DFT results

pristine W(110), reaction HfCl4 → HfCl3* + Cl* at a full inhibitor layer of trimethylamine (bound by NMe3 → C3H8N* + ½ H2; 3.4 per nm²), 10 Pa gas pressure, 1.48 nm² cell by transition-state theory on rev-vdW-DF2//r2SCAN+rVV10 (remark: not checked against measurements; from a constrained structure, not a true saddle; the inhibitors move aside, over an unknown barrier; the top may be a constrained point on the way into the layer; with estimated vibrations) -> Arrhenius activation energy for reaction from the adsorbed state (250 °C) 0.32 eV, log10(forward TOF / s⁻¹) at 250 °C, without the back reaction -0.9
amorphous HfO2 (6.7 OH per nm²) after chemisorption of Ru(C6H6)(chd) as O-Ru(C6H6)(chd·H)* at O-H* sites, with no ligand released, reaction Ru(C6H6)(chd·H)* + H2 → RuH(C6H6)* + chd·H2, 10 Pa gas pressure, 1.19 nm² cell by transition-state theory on optB88-vdW//r2SCAN+rVV10 (remark: not checked against measurements; a lower path may exist; one patch of a glass that a learned potential made; other bonds change too) -> Arrhenius activation energy for reaction from the adsorbed state (250 °C) 0.81 eV, log10 of the rate constant from the adsorbed state in s⁻¹ at 250 °C 3.3, log10 of the reverse rate constant in s⁻¹ at 250 °C 10.6, log10 of the reaction probability per impingement at T = 250 °C -8.8
bare (100) face of TiN, reaction Ru(EtCp)2 → C14H17Ru* + H* (by C-H scission, on the surface's metal atoms; Ru(EtCp)2 = bis(ethylcyclopentadienyl)ruthenium) at a full inhibitor layer of (dimethylamino)dimethyl(octyl)silane (bound by SiMe2(nOct)(NMe2) → SiC12H28N* + ½ H2; 1.1 per nm²), less one molecule per cell,, 10 Pa gas pressure, 1.78 nm² cell by transition-state theory on optB88-vdW//r2SCAN+rVV10 (remark: not checked against measurements; its electronic state is in doubt; with estimated vibrations) -> Arrhenius activation energy for reaction from the adsorbed state (250 °C) 1.39 eV, log10 of the rate constant from the adsorbed state in s⁻¹ at 250 °C 0.1, log10 of the reverse rate constant in s⁻¹ at 250 °C 5.6, log10 of the reaction probability per impingement at T = 250 °C -5.6
amorphous Si3N4 with 4.3 F and 4.3 NH per nm², reaction Mo(PhEt)2 → Mo(PhEt)* + PhEt (Mo(PhEt)2 = bis(ethylbenzene)molybdenum), 1.16 nm² cell, gas at 10 Pa by transition-state theory on rev-vdW-DF2//r2SCAN+rVV10 (remark: this method missed its lab check on sticking probabilities; a lower path may exist; an upper limit; crowded by its periodic images; from a constrained structure, not a true saddle; its edge-sharing tetrahedra may be unusually reactive; one patch of a glass that a learned potential made; the slab has a lower form; with estimated vibrations) -> Arrhenius activation energy for reaction from the adsorbed state (250 °C) 1.99 eV, log10 of the rate constant from the adsorbed state in s⁻¹ at 250 °C -8.1
OH-terminated amorphous SiO2 (4.1 OH nm⁻²), reaction O-H* + AlHMe2 → O-AlHMe* + CH4 (AlHMe2 = hydridodimethylaluminium) at a full inhibitor layer of (dimethylamino)trimethylsilane (bound by SiMe3(NMe2) + H* → SiC3H9* + C2H7N; 2.8 per nm²), 10 Pa gas pressure, 1.45 nm² cell by transition-state theory on r2SCAN+rVV10 (remark: not checked against measurements; one patch of a glass that a learned potential made; the slab has a lower form; with estimated vibrations) -> Arrhenius activation energy for reaction from the adsorbed state (250 °C) 0.84 eV, lg(A/s⁻¹) for the forward reaction of the adsorbed reactant, T = 250 °C 13.2, log10 of the rate constant from the adsorbed state in s⁻¹ at 250 °C 5.1, log10 of the reverse rate constant in s⁻¹ at 250 °C -8.2, log10 of the reaction probability per impingement at T = 250 °C -7.1
pristine Ru(0001), reaction [C4H9S]* + TiBr4 → Br* + [C4H9S]TiBr3 at a full inhibitor layer of butanethiol (bound by BuSH → C4H9S* + ½ H2; 5.7 per nm²), 10 Pa gas pressure, 1.57 nm² cell by transition-state theory on optB88-vdW//r2SCAN+rVV10 (remark: not checked against measurements; from a constrained structure, not a true saddle; the top may be a constrained point on the way into the layer; with estimated vibrations) -> Arrhenius activation energy for reaction from the adsorbed state (400 °C) 3.15 eV, log10 of the rate constant from the adsorbed state in s⁻¹ at 400 °C -10.8, log10 of the reaction probability per impingement at T = 400 °C -22.3
hydroxylated rutile SnO2(110), with 4.7 terminal OH and 4.7 bridging OH per nm², reaction O-H* + MoCl5 → O-MoCl4* + HCl at a full inhibitor layer of (dimethylamino)trimethylsilane (bound by SiMe3(NMe2) + H* → SiC3H9* + C2H7N; 2.3 per nm²), 1.29 nm² cell, gas at 10 Pa by transition-state theory on optB88-vdW//r2SCAN+rVV10 (remark: not checked against measurements; a higher saddle may lie on the way; from a constrained structure, not a true saddle; sensitive to the slab's thickness; with estimated vibrations) -> Arrhenius activation energy for reaction from the adsorbed state (400 °C) 2.02 eV, log10 of the rate constant from the adsorbed state in s⁻¹ at 400 °C -3.0, log10 of the reaction probability per impingement at T = 400 °C -16.9
pristine Cu(111), reaction Ru(tmm)(CO)3 → Ru(tmm)(CO)2* + CO* (Ru(tmm)(CO)3 = tricarbonyl(trimethylenemethane)ruthenium), 10 Pa gas pressure, 0.88 nm² cell by transition-state theory on optB88-vdW//r2SCAN+rVV10 (remark: r2SCAN+rVV10 missed its lab check on sticking probabilities; a lower, reacted state exists; an approximate top, which may be no true saddle) -> Arrhenius activation energy for reaction from the adsorbed state (250 °C) 0.13 eV, log10 of the rate constant from the adsorbed state in s⁻¹ at 250 °C 12.2, log10 of the reverse rate constant in s⁻¹ at 250 °C 1.8, log10(forward TOF / s⁻¹) at 250 °C, without the back reaction -0.8
pristine Mo(110), reaction [O]* + Mo(cht)(CO)3 → [O]Mo(cht)(CO)2* + CO (Mo(cht)(CO)3 = tricarbonyl(cycloheptatriene)molybdenum) at a full inhibitor layer of acetic acid (bound by AcOH → C2H3O* + O* + ½ H2; 3.9 per nm²), 10 Pa gas pressure, 1.54 nm² cell by transition-state theory on optB88-vdW//r2SCAN+rVV10 (remark: not checked against measurements; from a constrained structure, not a true saddle; with estimated vibrations) -> Arrhenius activation energy for reaction from the adsorbed state (250 °C) 1.22 eV, log10 of the rate constant from the adsorbed state in s⁻¹ at 250 °C -2.1, log10 of the reaction probability per impingement at T = 250 °C -12.2
wurtzite CoO(0001) with 5.7 bridging OH per nm² (a model of cobalt's native oxide), reaction C4H9S* + H2O → BuSH + OH* at a full inhibitor layer of butanethiol (bound by BuSH + OH* → C4H9S* + H2O; 5.7 per nm²), 1.40 nm² cell, gas at 10 Pa by transition-state theory on r2SCAN+rVV10 (remark: this method missed its lab check on layers' densities and losses; includes a rearrangement of the surface; may be too slow, as its settled product isn't used) -> Arrhenius activation energy for reaction from the adsorbed state (250 °C) 0.21 eV, lg(A/s⁻¹) for the forward reaction of the adsorbed reactant, T = 250 °C 12.9, log10 of the rate constant from the adsorbed state in s⁻¹ at 250 °C 10.9